First-principles data

freestanding HfO₂ membrane with (011) faces and 8 cation layers, derived from the polar oIII polymorph (Pca2_1), polar along c, each face carrying 1 NH in place of 1 O per 37 Å² by LDA on r2SCAN+rVV10 geometries (remark: not checked against measurements) => relative energy of the parent bulk polymorph, referenced to bulk monoclinic P21/c 48.6 meV per cation
freestanding (100)-oriented tetragonal ZrO₂ (P42/nmc) thin film with a thickness of 8 cation layers, Miller indices referred to a 3.6 × 3.6 × 5.2 Å cell, NH substituted for O, 3 per 37 Å² surface cell on each side by HSE06 on r2SCAN+rVV10 geometries (remark: not checked against measurements) => relative energy of the parent bulk polymorph, referenced to bulk monoclinic P21/c 95.3 meV per cation
freestanding Hf₀.₅Zr₀.₅O₂ membrane with (111) faces and 2 cation layers, derived from the polar oIII polymorph (Pca2_1), polar axis ∥ c, alternating Hf/Zr planes, relaxed in-plane cell, as-cut areas, clean, +/− faces from as-cut P by r2SCAN+rVV10 (remark: not checked against measurements) => relative energy of the parent bulk polymorph, referenced to bulk monoclinic P21/c 38.7 meV per cation